| Compound | Symmetry | Case | Functional | Remark | Result |
|---|---|---|---|---|---|
| gas-phase reaction SiH(NMe2)3 → Si(NMe2)2 + HNMe2 | - | - | r2SCAN-D4//PBE0-D3(BJ) | not checked against measurements | ΔH_298K for the reaction 202.4 kJ mol⁻¹ |
| a-In-Ga-O (cation ratio In:Ga = 3:1) | - | O atom (bonded to 3 In and 1 Ga at 1.81 to 2.52 Å), no defects, quench #2 | LAK on r2SCAN geometries | such values missed their lab check; a learned potential made the glass | ¹⁷O C_Q -2.89 MHz |
| bixbyite indium(III) oxide | - | substitutional Li on the In site, lowest-energy structure taken separately for each charge | hybrid DFT (HSE06) | not checked against measurements | ε(0/-2) − E_VBM at ΔV/V = -1.5% (hydrostatic) 1.740 eV; ε(0/-2) − E_VBM at ΔV/V = +1.5% (hydrostatic) 1.681 eV; ε(0/-2) − E_VBM at -2% (001) biaxial strain, lowest-energy orientation 1.810 eV; ε(0/-2) − E_VBM at +2% (001) biaxial strain, lowest-energy orientation 1.695 eV; ε(0/-2) − E_VBM for the lowest-energy orientation under [110] uniaxial stress at -1% strain 1.751 eV; ε(0/-2) − E_VBM for the lowest-energy orientation under [110] uniaxial stress at +1% strain 1.708 eV |
| freestanding anatase (I41/amd) TiO₂ (100) slab with 8 cation layers | - | both in-plane lattice parameters strained by -2%, bare faces | r2SCAN+rVV10 | not checked against measurements; the k-mesh can miss a band edge | average bulk-based EA of the two surfaces 4.87 eV |
| amorphous InGaZnO4 of low density (5.53 g/cm³) | - | Zn atom (bonded to 4 O; 2.62 Å from the defect) at interstitial H (charge -1; as a hydroxyl; nearest metals In at 2.5 Å, Ga at 2.5 Å, Ga at 2.6 Å, Zn at 2.6 Å and In at 3.1 Å) | DFT (r2SCAN) | such values missed their lab check; a learned potential made the glass; metals trap two of the electrons, and in HSE06 such forms are almost never as stable as charge +1; includes a lasting rearrangement of the glass | ⁶⁷Zn quadrupolar coupling constant C_Q 24.4 MHz; electric field gradient asymmetry parameter 0.73 |
| Ge(111) surface covered with adsorbed chlorine | - | reaction Ge2H6(g) + Cl* → GeH3* + GeH3Cl(g) (exchange with a surface group; the two bonds swap partners) at a surface Ge atom, periodic surface cell, 1.25 nm² | HSE06-D3(BJ)//r2SCAN+rVV10 | not checked against measurements | energy of the separated products relative to the separated reactants -0.47 eV |
| Cl at the Ir(111)/TiN(111) coincidence interface with N-terminated TiN | - | solute at its lowest-energy site, one per 1.02 nm², with TiN strained 0.8% and 0.8% to fit a 16:13 surface-cell match at 13.9° rotation | DFT (r2SCAN) | an idealized interface, with no sites tried inside the TiN | nearest Ir neighbour distance from the Cl solute 2.23 Å; nearest N neighbour distance from the Cl solute 2.26 Å; Bader charge of the Cl solute -0.34 e; Voronoi cell volume of the Cl solute 20.8 Å^3 |
| reaction Mo(N(CH3)2)* + O* → Mo(CH3NCH2)* + OH* on Mo(111) | - | - | rev-vdW-DF2 | this method missed its lab check | transition-state energy relative to the separately adsorbed reactants 1.06 eV |
| amorphous In-Ga oxide (In:Ga = 1:1) | - | Ga atom (bonded to 4 O; 3.23 Å from the defect) at an O vacancy (charge 0; the missing O was bonded to 2 In and 1 Ga; nearest metals Ga at 1.5 Å, In at 1.7 Å, In at 2.7 Å, Ga at 3.1 Å and Ga at 3.2 Å) | HSE06 on r2SCAN geometries | such values missed their lab check; a learned potential made the glass | C_Q(⁷¹Ga) 21.1 MHz |
| Ni-substituting Zr at the [001] symmetric tilt Σ5 (210) grain boundary in CsCl-type NiAl | - | solute concentration at the boundary of 1 atom/0.73 nm² | DFT (PBEsol) | not checked against measurements; a lower, rearranged form isn't counted | Rice-Wang strengthening energy per solute atom (positive = strengthening, negative = embrittling), solute in its most stable site on either fracture surface -1.62 eV |
| wz-ZnO with a cation-site Sr concentration of 33.3% | - | zero external stress, random alloy modelled by one Zn₃₂Sr₁₆O₄₈ SQS, no domain walls | r2SCAN+rVV10 | this method missed its lab check; linear only in small strains | clamped-film piezoelectric coefficient d33,f along c 9.29 pm/V |
| amorphous Ta₂O₅ with 4.7×10¹⁴ OH/cm² | - | reaction O-H* + HfCp(OMe)3 → O-Hf(C5H5)(OMe)2* + MeOH (HfCp(OMe)3 = (cyclopentadienyl)trimethoxohafnium), supercell area 1.27 nm², p_gas = 10 Pa | transition-state theory on ωB97M-V//r2SCAN+rVV10 | r2SCAN+rVV10 missed its lab check on sticking probabilities; includes a rearrangement of the surface; one patch of a glass that a learned potential made; the slab has a lower form; with estimated vibrations | Arrhenius activation energy referenced to the adsorbed state at 250 °C 0.70 eV; log10[k(250 °C)/s⁻¹] for the adsorbed precursor state reacting 7.4 |
| α-phase Al₂O₃(0001) surface after hydroxylation, with an areal density of bridging OH of 15.3 nm⁻² | - | reaction O-H* + Zr(NEtMe)4 → O-Zr(NEtMe)3* + HNEtMe (first ligand exchange), periodic surface cell, 1.37 nm² | ωB97M-V//r2SCAN+rVV10 | not checked against measurements; other bonds change too | energy of the separated products relative to the separated reactants -1.99 eV |
| CaCu₂Si₂ | I4/mmm, no. 139 | - | r2SCAN + Boltzmann transport | this method missed its lab check | electron-phonon resistivity at 295 K along [100] 9.51 uOhm cm; phonon-limited electrical resistivity along c at 295 K 6.82 uOhm cm; average electrical resistivity over crystal directions at 295 K, phonon scattering only 8.41 uOhm cm |
| Ir single atom on pristine 1T-phase HfS₂ monolayer, free-standing | - | - | HSE06+rVV10 on r2SCAN+rVV10 geometries | not checked against measurements; may not be converged | Eb for penetration through the sheet, from the landing site 2.32 eV |
| HF adsorbed on Si-terminated MnP-type RhSi(011) (axes b < a < c) | - | - | rev-vdW-DF2 | this method missed its lab check on binding energies | adsorption free energy in the harmonic approximation at 200 °C and 10 Pa 0.62 eV; adsorption free energy in the harmonic approximation at 300 °C and 10 Pa 0.81 eV; adsorption free energy in the harmonic approximation at 400 °C and 10 Pa 1.00 eV |
| pristine RuAl(110) | - | C atom (bonded to 2 H, C and Ga) of intact adsorbed GaEt3, at a coverage of 1.00/nm² | r2SCAN ΔSCF on r2SCAN+rVV10 geometries | not checked against measurements; partly dissociated, with a bond stretched by over 18%; at best metastable, as a reacted form is lower | core-level C 1s binding-energy shift (relative to C bonded to 2 H, C and Ga in gaseous GaEt3, after adding the adsorbate-free surface's work function) -1.05 eV; initial-state part of the C 1s shift (relative to C bonded to 2 H, C and Ga in gaseous GaEt3, after adding the adsorbate-free surface's work function) 0.98 eV; final-state (screening) part of the C 1s shift (relative to C bonded to 2 H, C and Ga in gaseous GaEt3, after adding the adsorbate-free surface's work function) -2.03 eV |
| amorphous HfO₂ with 6.7×10¹⁴ OH/cm² | - | reaction O-H* + HfCpCl3 → O-Hf(C5H5)Cl2* + HCl (HfCpCl3 = trichloro(cyclopentadienyl)hafnium) at a full inhibitor layer of (dimethylamino)trimethylsilane (bound by SiMe3(NMe2) + H* → SiC3H9* + C2H7N; 2.5 per nm²), simulation cell cross-section 1.19 nm² | optB88-vdW//r2SCAN+rVV10 | not checked against measurements; from a constrained structure, not a true saddle; one patch of a glass that a learned potential made | energy of the transition state with respect to the separated reactants 0.57 eV; activation barrier relative to the adsorbed state 1.50 eV; shift of the transition-state energy by the inhibitor, inhibited less uninhibited surface, each at its best site 1.76 eV |
| cadmium telluride (CdTe) | F4̄3m, no. 216 | shear displacement of 1/2[11̄0] across the (111) slip plane, shuffle-set slip, εzz = −3% (z along the slip-plane normal), with the work term for the corresponding constant stress | LDA on r2SCAN geometries | not checked against measurements | unstable stacking fault energy γ_usf with in-plane relaxation also allowed 342 mJ/m² |
| dimer-reconstructed Si(100)-(2×1) surface with each dimer atom capped by one Cl | - | etch step H(g) → H (on its neighbour Si), with the surface's Si-Si parted (the first reaction of H• near the Si-Si back bond of (*Si)2(*SiCl)SiCl), 1.18 nm^2 surface supercell | r2SCAN+rVV10 | - | bond distance of the new Si–H bond in the final state 1.51 Å |
| the intermediate in the aqueous cleavage of the Si-O bond of Si(NHSiH3)2(OH)-OSiH3 (a cluster model of silicon oxynitride) by HF2⁻ | - | 3 further explicit waters, etchant at 1 mol/L, associative path; at this point: adduct | ωB97M-V/SMD//B3LYP-D4 | - | Si-O Wiberg bond order (bond to the leaving group) 0.51; IAO atomic charge at the Si centre 1.81 e; leaving O atom charge (IAO) -1.02 e; Wiberg index of the Si–F bond just formed 0.43 |
| Cu2O(100) with 5.6 bridging OH per nm² (a model of copper's native oxide) | - | methoxo(methyl)bis(methylcyclopentadienyl)hafnium adsorbed, 1.43 nm² cell | optB88-vdW//r2SCAN+rVV10 | not checked against measurements | adsorption energy of the intact molecule, negative when bound -1.24 eV |
| YCo₂Si₂ | I4/mmm, no. 139 | - | DFT (r2SCAN) | not checked against measurements | squared Drude plasma frequency (ħω_p)² along a 12.0 eV²; (ħω_p,c)² 26.3 eV² |
| acetylacetone (enol) adsorbed on bare Ru(0001) | - | coverage 0.99 per nm², intact | RPA@PBEsol//r2SCAN+rVV10 | this method missed its lab check | binding energy to the surface (negative if bound) -1.43 eV |
| gaseous Ru(EtCp)Et(CO)2 | - | name: dicarbonyl(ethyl)(ethylcyclopentadienyl)ruthenium | ωB97M-V//ωB97X-D3(BJ) | - | weight of C-centered 2p orbitals in the relaxed anion's excess-electron orbital 45 %; weight of Ru-centered 4d orbitals in the relaxed anion's excess-electron orbital 26 %; weight of O-centered 2p orbitals in the relaxed anion's excess-electron orbital 16 %; weight of C-centered 2s orbitals in the relaxed anion's excess-electron orbital 8 %; excess-electron MO fraction outside the free atoms' occupied AO shells (optimized anion) 5 %; r_rms of the extra electron's orbital in the relaxed anion 2.1 Å |
| BaAu₂Sb₂ | P2₁/m, no. 11 | at the r2SCAN equilibrium geometry, lattice constants ordered b < a < c | r2SCAN with spin–orbit coupling + Boltzmann transport with a constant mean free path | the same calculation in r2SCAN missed its lab check; without dispersion, so weakly bound layers or chains may lie too far apart; so anisotropic that a polycrystal's value can lie far from the mean | 1/(e·abs(mean RH)) at 295 K 7.59 ×10²² cm⁻³; Hall mobility per nanometre of carrier mean free path (T = 295 K) 0.322 cm²/Vs |
| a-SiO₂ with OH coverage of 4.1 nm⁻² | - | C atom (in a molecule with no bond to the surface; bonded to 3 H and C; one of 4 alike) of intact adsorbed SiH2(NEt2)2, at a coverage of 0.69/nm² | PBEsol ΔSCF on r2SCAN+rVV10 geometries | not checked against measurements; one small patch, and a learned potential made the glass; the surface is metastable, as it has a lower form | core-level C 1s binding-energy shift (relative to C bonded to 3 H and C in gaseous SiH2(NEt2)2) -0.13 eV |
| monoclinic ZrO2 | P21/c | F on O's site next to a vacancy of O, charge -1, on the O site with 4 Zr at 2.15 to 2.27 Å and the O site with 3 Zr at 2.05 to 2.16 Å, atom: O with 3 Zr at 2.05 to 2.15 Å, 3.6 Å from the defect | DFT (r2SCAN) | - | ground-state q_Bader(O) -1.31 e; Δq_Bader(O) relative to the pristine bulk -0.01 e |
| monoclinic (P21/c) HfO2 with Fe on 18.8% of the cation sites and compensating vacancies on 4.69% of the O sites | - | stress-free, one quasi-random Hf26Fe6O61 cell | DFT (r2SCAN) | an electronic state is unsure | mean static dielectric constant at fixed strain 18.2; minimum principal value of the static relative permittivity tensor at fixed strain 15.9; intermediate principal value of the clamped static dielectric tensor 19.3; largest principal static dielectric constant at fixed strain 19.6 |
| Ir(111), with a quarter layer of O in fcc hollows (2×2) | - | surface Ir atom (bonded to 9 Ir, and to N of the adsorbate; 1.2 Å below the adsorbate-free surface's top heavy atom) beside intact adsorbed NH2, coverage 0.98 per nm² | RPBE ΔSCF on r2SCAN+rVV10 geometries | - | EB(Ir 4f7/2) (EF = 0, calibrated to one experimental line) 60.54 eV; XPS chemical shift of Ir 4f7/2 from the substrate component -0.27 eV |
| polar Pca2₁ phase of Hf₀.₅Zr₀.₅O₂ with 3.12 cat.% Ca and compensating vacancies on 1.56% of O sites | - | (001) epitaxial film, biaxial strain of -3%, alloy modelled by one Zr₁₆Hf₁₅CaO₆₃ SQS, spatially uniform switching by oxygen transit through the metal planes, via Pbcm | r2SCAN+rVV10 | - | mean displacement of the anion sublattice relative to the cation sublattice 0.686 Å; anion effective charge Z_eff averaged over its displacement -1.93 e |
| gas-phase dissociation AlBr3(OMe2) → AlBr3 + Me2O | - | - | ωB97M-V//ωB97X-D3(BJ) | not checked against measurements | D_0 1.36 eV |